Computed values

According to optB88-vdW//rev-vdW-DF2, the reaction Ru(C2H5)Cp(CO)2(g) + 7 (CH3)2NNH2(g) → Ru(s) + 7 CH3NCH2(g) + 7 HCN(g) + 2 CO(g) + 12 H2(g) (remark: this method missed its lab check, putting depositions too far uphill) has a reaction energy without zero-point or thermal corrections of 13.69 eV, a ΔrG at 200 °C, pi = 1 bar for every gas of -3.68 eV, a ΔrG at 300 °C, pi = 1 bar for every gas of -6.56 eV and a ΔrG at 400 °C, pi = 1 bar for every gas of -9.47 eV.

According to r2SCAN+rVV10//rev-vdW-DF2, the reaction MoH2(EtCp)2(g) + 9 CH3OH(g) → Mo(s) + 9 CO(g) + 14 CH4(g) (remark: this method missed its lab check, putting depositions too far uphill) has a reaction energy without zero-point or thermal corrections of 0.43 eV, a ΔrG at 200 °C, pi = 1 bar for every gas of -9.55 eV, a ΔrG at 300 °C, pi = 1 bar for every gas of -11.36 eV and a ΔrG at 400 °C, pi = 1 bar for every gas of -13.14 eV.

According to RPBE//rev-vdW-DF2, the reaction RhCp(CO)2(g) + 23/12 O2(g) → Rh(s) + 2/3 CpH(g) + 5/3 CO2(g) + 2 CO(g) + 1/2 H2O(g) (remark: this method missed its lab check, putting depositions too far uphill) has a reaction energy without zero-point or thermal corrections of -6.50 eV, a ΔrG at 200 °C, pi = 1 bar for every gas of -7.79 eV, a ΔrG at 300 °C, pi = 1 bar for every gas of -8.04 eV and a ΔrG at 400 °C, pi = 1 bar for every gas of -8.30 eV.